{"formula": "AuAgIn3", "sg": "C2", "xc": "MACE-MPA-0 (machine-learned potential)", "enthalpy of formation [eV atom⁻¹]": -0.1}
{"formula": "Mo2Ni", "sg": "Fm-3m", "xc": "LDA", "enthalpy of formation [eV atom⁻¹]": 0.7}
{"formula": "EuAl2Si2", "sg": "P-3m1", "xc": "PBE", "enthalpy of formation [eV atom⁻¹]": -0.4}
{"formula": "TaNb2WO8", "sg": "Cmm2", "xc": "r2SCAN", "enthalpy of formation [eV atom⁻¹]": -2.6}
{"formula": "In3GaS6", "sg": "R3", "xc": "r2SCAN", "enthalpy of formation [eV atom⁻¹]": -0.7}
{"formula": "Ca5Ni2Zn", "sg": "I4/mcm", "xc": "PBE", "enthalpy of formation [eV atom⁻¹]": -0.2}
{"formula": "RuNi3Si8", "sg": "Cmmm", "xc": "PBEsol", "enthalpy of formation [eV atom⁻¹]": -0.5}
{"formula": "HfZr2Al", "sg": "Fm-3m", "xc": "PET-OMat-S (machine-learned potential)", "enthalpy of formation [eV atom⁻¹]": -0.1}
{"formula": "KLaZr2O6", "sg": "P4/mmm", "xc": "LDA", "remark": "doubtful: it includes the strain energy of another functional's geometry", "enthalpy of formation [eV atom⁻¹]": -3.5}
{"formula": "SnGe", "sg": "P6_3mc", "xc": "LDA", "remark": "doubtful: it includes the strain energy of another functional's geometry", "enthalpy of formation [eV atom⁻¹]": 0.1}
{"formula": "Nb2AsP", "sg": "Imm2", "xc": "PET-OMAD-S (machine-learned potential)", "enthalpy of formation [eV atom⁻¹]": -0.9}
{"formula": "CrMoN2", "sg": "P-3m1", "xc": "PBE", "remark": "doubtful", "enthalpy of formation [eV atom⁻¹]": -0.4}